Calculations on NiAs-type TiSe (P63/mmc) with r2SCAN+rVV10 yield a DOS near E_F (about ±0.4 eV) of 0.644 states/eV per atom.